Simulation summary

[r2SCAN] Au₂ZnIn in #11: Fermi-level DOS including spin-orbit effects = 0.34 per eV per atom
[r2SCAN] Sc₁₀Al₃Sb₃ in #189: number of electrons in occupied 5p states per Sb atom = 3.9, normalized first moment of the occupied Sb 5p projected density of states about EF = -3.40 eV